* adsorbate-free Mo(110) against non-crystalline Si3N4 with 4.3 NH2 and 4.3 NH per square nanometre, initial uptake of bis(ethylbenzene)molybdenum after the inhibitor acetylacetone (enol) (100 Pa; a full layer wherever it stays), precursor supplied at 10 Pa: transition-state theory on r2SCAN+rVV10 (no better than guessing on published processes) (remark: this method missed its lab check on sticking probabilities; first steps on ideal surfaces, not a film's selectivity; one patch of a glass that a learned potential made; the slab has a lower form; this approach missed its lab check on selectivity; uptake on Mo(110) is rough; uptake on Si3N4 is rough) log10 of the uptake rate ratio of Mo(110) to Si3N4 at 150 °C -3.7, log10 of the uptake rate ratio of Mo(110) to Si3N4 at 250 °C -2.1, log10 of the uptake rate ratio of Mo(110) to Si3N4 at 350 °C -1.1